Calculated properties

rhombohedral YSiTe3 (#148); r2SCAN+D4; compression modulus: 21 GPa
Ti7Ta2Sn2C6As2 (P2/m); DFT-r2SCAN; compression modulus: 174 GPa